{"formula": "L11 CuPt", "sg": "R-3m", "case": "Cu_Pt^{0}, supercell of 32 atoms", "xc": "DFT-PBEsol", "density of states within about 0.4 eV of the Fermi energy [states/eV per atom]": 0.501}